Simulation summary

clean (-111)-oriented slab of monoclinic HfO2, ligand transfer O* + SO2Cl2 → O-SO2Cl* + Cl*, which hands Cl to a top Hf atom (originally bonded to 6 O), 1.31 nm² slab cell | r2SCAN+rVV10 (remark: the ligand ends on another atom) | Cl-Hf distance in the product between the atoms that were meant to bond 4.94 Å | d_S-O (new bond, product) 1.52 angstrom